Simulation summary

We ran PET-OMAD-S (machine-learned potential) on In replacing Pd (site 2 of 4) in Au₂Pd₉Pt (P4/mmm) (sublattice concentration 1/18) and found that its ΔE_sub is -1.63 eV. We ran PET-OMat-S (machine-learned potential) on Ga substituting for Zn (next to 4 Te) in Zn5STe4 (Cm) (1 in 25) and found that its ΔE_sub is 0.63 eV. We ran DFT-LDA on a neutral P vacancy (next to 4 Al) in GaAl2P3 (P3m1) (24-atom cell) (remark: doubtful: the moment doesn't fit the electron count, so bands are partly filled on this k-mesh) and found that its net spin magnetic moment per cell is 0.769 μB and its highest spin moment of any atom is 0.047 μB. When C replacing Si in SnGe₅Si₂ (Amm2) (sublattice concentration 1/8) is calculated with optB88-vdW, the calculated HOMO-LUMO energy gap ΔEHL is 0.000 eV. When ZnMg₄Se₅ (R3m) is calculated with SCAN (remark: doubtful: it includes the strain energy of another functional's geometry), the ΔEf is -1.30 eV/atom. We ran HSE06 hybrid DFT on the NbZrHf₂N₄ (11-20) surface (R-3m) (6.3 Å thick film) and found that its electron work function is 2.91 eV. When a two-dimensional structure of ReMo₃TaS₁₀ (Cm) (2-layer-thick film) is calculated with r2SCAN+D3(BJ), the calculated band gap is 0.36 eV. When a neutral C vacancy (site 1 of 3) in monoclinic V₆C₅ (C2/m) (33 atoms/cell) is calculated with DFT (PBEsol), the electronic DOS in a window of about ±0.4 eV centered on the Fermi energy is 0.500 states/eV per atom. When the MoSc₂Si₂ (100) surface (P4/mbm) (10.0 Å thick film) is calculated with HSE06 hybrid DFT, the electronic DOS in a window of about ±0.2 eV centered on the Fermi energy is 0.452 states/eV per atom. We ran DFT-LDA on NbW3S5Se3 (P3m1) and found that its electronic DOS in a window of about ±0.4 eV centered on the Fermi energy is 0.209 states/eV per atom. We ran DFT (PBEsol) on the Co₉Nb₂Ta (0001) surface (R-3m) (18.5 Å thick film) and found that its electron work function is 4.88 eV. We ran DFT (PBEsol) on a neutral Ca vacancy in Al₄CuPt₃Ca₂ (P-4m2) (30-site supercell, all Δμ = 0 relative to the elemental phases) (remark: doubtful: it relaxed to a cell whose proportions differ from the given one's by over 8%) and found that its defect formation enthalpy ΔHf is 3.30 eV.